Simulation summary

We ran transition-state theory on rev-vdW-DF2//r2SCAN+rVV10 on the reaction SiMe3(NHSiMe3) → SiMe3* + NHSiMe3* (with one of the surface's OH pulled off it and onto the Si, so that the unit has no bond to the surface; SiMe3(NHSiMe3) = hexamethyldisilazane) on amorphous HfO2 with 6.7 OH per nm² (1.19 nm² cell, gas at 10 Pa) (remark: this method missed its lab check on sticking probabilities; one patch of a glass that a learned potential made; with estimated vibrations) and found that its base-10 logarithm of the unimolecular rate constant from the adsorbed state in s⁻¹ at 250 °C is -1.8. We ran transition-state theory on rev-vdW-DF2//r2SCAN+rVV10 on the reaction O-H* + Hf(NMe2)4 → O-Hf(NMe2)3* + HNMe2 (Hf(NMe2)4 = tetrakis(dimethylamido)hafnium) at a full inhibitor layer of octylphosphonic acid (bound by OctPO3H2 + OH* → PC8H18O3* + H2O; 4.1 per nm²), less one molecule per cell, on amorphous SiO$_{2}$ with 4.1 OH/nm² (1.45 nm² cell, gas at 10 Pa) (remark: not checked against measurements; an unconfirmed saddle; one patch of a glass that a learned potential made; the reference layer relaxed to a lower form; the slab has a lower form; with estimated vibrations) and found that its base-10 logarithm of the unimolecular rate constant from the adsorbed state in s⁻¹ at 250 °C is -1.2.